Simulation summary

tetragonal Mg₂SnSiAs₄ [#82], ε_biax = -2% in the (100) plane
functional: BLYP+D3(BJ)
directional harmonic mean hole mass ⟨1/m_h*⟩⁻¹: 0.268 m_0